DFT results

| Compound | Symmetry | Theory | Work function [eV] |
|---|---|---|---|
| MnFeCo2(111) surface | P4/mmm, no. 123 | r²SCAN | 4.72 |
| FePd15Se32(1-11) surface | P-1, no. 2 | r²SCAN | 5.07 |